Computed values

We ran r2SCAN+U on Na2UPuBr8 (space group P2/m) and found that its site-projected magnetic moment of U is 2.75 μ_B and its site-projected magnetic moment of Pu is 4.81 μ_B.
We ran r2SCAN meta-GGA on AlAmTeO6 (space group P-31c) and found that its site-projected magnetic moment of Am is 5.50 μ_B.
When YSc6Zr2 (space group P-6m2) is calculated with r2SCAN meta-GGA, the site-projected magnetic moment of Y is 0.29 μ_B.
We ran r2SCAN meta-GGA on BaSrCa2Rh (space group P4/mmm) and found that its site-projected magnetic moment of Sr is 0.07 μ_B and its site-projected magnetic moment of Rh is 0.05 μ_B.
We ran r2SCAN meta-GGA on rhombohedral Y2Fe17 (space group R-3m) and found that its site-projected magnetic moment of Y is -0.39 μ_B.
When K2LaNpTe4 (space group P2/m) is calculated with r2SCAN+rVV10, the site-projected magnetic moment of Np is 3.85 μ_B.
We ran r2SCAN meta-GGA on TiNbVW (space group F-43m) and found that its site-projected magnetic moment of Ti is 0.77 μ_B, its site-projected magnetic moment of Nb is 0.17 μ_B, its site-projected magnetic moment of V is 1.51 μ_B and its site-projected magnetic moment of W is -0.38 μ_B.
We ran r2SCAN meta-GGA on Ca2CmSbO6 (space group Pc) and found that its magnetic moment per Cm site is 6.38 μ_B.